Compound & Functional & Remark & E_m of the Mo–vacancy complex on Ru sites, ∥ [0001] [eV] & E_m of the Mo–vacancy complex on Ru sites, ∥ [4-510] [eV] \\
\hline
Mo diffusion along the Σ7 (21-30)[0001] symmetric tilt grain boundary in hcp Ru & DFT-r2SCAN & this method missed its lab check & 1.54 & 2.52 \\